Computed values

| crystal | system | theory | remark | result |
|---|---|---|---|---|
| C2 adsorbed on Ru(0001) already carrying 11.8 F adatoms per square nanometre | 1.02 nm² surface supercell | rev-vdW-DF2 | this method missed its lab check on clean surfaces; the layer rearranges into a higher form than its reference, and a lower one may exist | formation energy referenced to gas-phase CH₄ and H₂ 5.14 eV; shift in adsorption energy vs. the clean surface (positive if weaker) 2.20 eV |
| O_i in low-density a-InGaZnO₄ (ρ = 5.24 g/cm³) | at a site where it rests at charge 0 as a peroxide ion, with O bonded to Ga at 1.93 Å, Zn at 2.25 Å, In at 2.48 Å, and O bonded to Zn at 2.11 Å, In at 2.15 Å, Zn at 2.38 Å, Fermi level at the conduction band minimum, against ½O2 | HISS | a learned potential made the glass; not checked against measurements, and a related check on crystals missed; a single hole may be bound too weakly; one site in one model; a lower form of another sort isn't counted | E_form, charge state -1 -0.46 eV |
| NH₂ adsorbed on Mo(110) already carrying 6.2 Br adatoms per square nanometre | 1.12 nm² surface supercell | optB88-vdW//rev-vdW-DF2 | the same calculation in rev-vdW-DF2 missed its lab check on clean surfaces | formation energy referenced to gas-phase NH₃ and H₂ -1.13 eV; shift in adsorption energy vs. the clean surface (positive if weaker) 0.13 eV |
| Ir(cyclo[C(CHCH3)CHCHCHCH])(cod) adsorbed on Ir(211) | cod: 1,5-cyclooctadiene | r2SCAN+rVV10//rev-vdW-DF2 | the same calculation in rev-vdW-DF2 missed its lab check | energy of formation from Ir(s), CH₄(g) and H₂(g) 12.04 eV |
| OOH/Rh(111) adsorption system | - | rev-vdW-DF2 | this method missed its lab check; a bond is so stretched that an adsorbate may be little more than its pieces; some starts fell apart, so it may be short-lived | formation energy referenced to gas-phase H₂O and H₂ 3.07 eV |